With hybrid DFT (HSE06), we obtain for a neutral O-site vacancy (site 4 of 5) in triclinic iron oxide Fe9O10 in P-1 (38-atom cell, Fe-rich growth conditions) (remark: not the ground state; doubtful: it includes the strain energy of another functional's geometry) an E_f of 0.63 eV.
Calculations on monoclinic Pb7S3Se4 in C2/m with DFT (r2SCAN) (remark: doubtful) yield a m_e* of 0.16 m_0.
Calculations on monoclinic AsRh2Sb in P21/c with HSE12s yield a density of states N(E) averaged over approximately E_F ± 0.4 eV of 0.318 states/eV per atom.
Calculations on cubic FIn2NSr6 in Fm-3m with r²SCAN+SOC (remark: doubtful) yield a density of states N(E) averaged over approximately E_F ± 0.4 eV of 0.611 states/eV per atom.